DFT results

Ba3Ti2SnO9 (Cmm2), +1.2% uniaxial strain along [010]; DFT-r2SCAN; length of lattice vector a 5.687 Å; b lattice parameter 17.30 Å; lattice parameter c 4.102 Å; density 6.340 g/cm3; nearest-neighbor distance averaged over all atoms 2.125 Å; minimum distance from O to its nearest neighbors 1.837 Å
stannite-type CdCu$_{2}$SiTe$_{4}$, pressure: 8 GPa; DFT-PBEsol; length of lattice vector a 5.881 Å; lattice parameter c 11.30 Å; density 6.611 g/cm3; nearest-neighbor distance averaged over all atoms 2.484 Å; minimum distance from Cd to its nearest neighbors 2.703 Å; largest Cd–ligand distance in the first coordination shell 2.703 Å; vs observed: CdCu2SiTe4 (stannite, I-42m) at ambient pressure: a = 6.11, c = 11.811 Å (300 K); CdCu2SiTe4 (tetragonal, I-42m) at ambient pressure: density 5.8811 g/cm³ (calculated from X-ray cell)
Fe9CoPtPd (Pm); DFT-PBEsol; length of lattice vector a 5.004 Å; b lattice parameter 4.025 Å; lattice parameter c 7.144 Å; density 9.967 g/cm3; nearest-neighbor distance averaged over all atoms 2.456 Å; lattice parameter β (conventional cell) 92.08 degrees
Cr$_{2}$Mo$_{4}$CN$_{5}$ (P3m1, trigonal); DFT-PBEsol; length of lattice vector a 2.794 Å; lattice parameter c 16.41 Å; density 8.532 g/cm3; nearest-neighbor distance averaged over all atoms 2.101 Å; minimum distance from Cr to its nearest neighbors 2.028 Å; largest Cr–ligand distance in the first coordination shell 2.053 Å